According to r2SCAN+rVV10, polar orthorhombic (Pca21) ZrO2 with Er on 18.8% of the cation sites and compensating vacancies on 4.69% of the O sites (stress-free, one quasi-random Zr26Er6O61 cell) (remark: not checked against measurements; the polar phase is strongly distorted; a more distorted form of the stress-free polar phase is lower) has an ε∞ (mean) of 4.81.
At the HSE06 on r2SCAN geometries level, an O atom (bonded to 3 In; 3.26 Å from the defect) at an O vacancy (charge 0; the missing O was bonded to 3 In and 1 Zn; nearest metals In at 1.8 Å, Zn at 1.8 Å, In at 2.2 Å, In at 2.9 Å and Zn at 3.7 Å) in amorphous multicomponent oxide with In, Ga and Zn cations in a mole ratio of 1:1:2 (remark: such values missed their lab check; a learned potential made the glass) shows a ¹⁷O C_Q of 2.41 MHz.
According to r2SCAN, Ca on Al's site in wurtzite AlN (P63mc) (charge -1) (remark: such values missed their lab check, which had only other elements) has an initial-state Al 2p core-level shift (CLS) in binding energy vs. pristine bulk, mean over 3 atoms 3.1 Å from the defect centre of -0.62 eV, an initial-state Al 2p core-level binding energy shift relative to the pristine crystal, averaged over 6 atoms at 3.2 Å from the defect center (lower value of 2 inequivalent site types at that distance) of -0.66 eV and a mean Al 2p BE shift vs. defect-free bulk in the initial-state approximation (3 atoms 3.2 Å from the defect centre, higher-valued of 2 groups at this distance) of -0.56 eV.
According to r2SCAN+rVV10, the reaction O-H* + O-InMe2* → (O)2InMe* + CH4 (later ligand exchange; following O-H* + InMe3 → O-InMe2* + CH4; the grafted In is bonded to one O of the surface) on amorphous SiO2 surface bearing 4.1 OH groups per nm² (1.45 nm² cell) (remark: one patch of a glass that a learned potential made) has a ZPVE correction to the activation barrier of -0.17 eV and a ΔE_ZPE of the reaction, with the products at infinite separation of -0.05 eV.
According to r2SCAN, an O atom (bonded to 1 In and 2 Ga; 2.88 Å from the defect) at an O vacancy (charge +2; the missing O was bonded to 2 In and 1 Ga; nearest metals Ga at 2.1 Å, In at 2.5 Å, In at 2.5 Å, Ga at 2.6 Å and Ga at 3.3 Å) in amorphous InGaZnO4 (remark: not checked against measurements; a learned potential made the glass; without the cell's charged background, about 0.2 eV higher per unit of positive charge; with the core hole its sign may differ) has a ΔEB(O 1s, initial state) with respect to the pristine-film O average of 0.01 eV and an initial-state chemical shift of the O 1s XPS binding energy from the same atom's defect-free value of 0.12 eV.
According to rev-vdW-DF2, the reaction Co(CH3CH(CH2)NC(CH3)NCH(CH3)CH3)(iPr-amd)* → Co(iPr-amd)* + CH3CH(CH2)NC(CH3)NCH(CH3)CH3* on Al/Co-terminated CoAl(110) (iPr-amd: N,N'-diisopropylacetamidinate) (remark: this method missed its lab check; the program warned about an electronic state) has a forward activation barrier from the adsorbed reactant of 0.93 eV.
According to HSE06+D3(BJ), a stack of amorphous HfO2 on monolayer WS2 (interface 2) (remark: one small model of the interface; this method missed its lab check) has a valence band offset (VBM of monolayer WS2 less that of amorphous HfO2) of 1.35 eV and a conduction band offset (CBM of amorphous HfO2 less that of monolayer WS2) of 2.14 eV.
At the HSE06 level, m-Hf0.5Zr0.5O2 (space group P21/c) with substitutional Y at 12.5% and Ge at 6.25% of cation sites plus charge-compensating vacancies at 3.12% of O sites (stress-free, one quasi-random Hf13Zr13Y4Ge2O62 cell) (remark: not checked against measurements) shows an ε∞ (mean) of 4.22.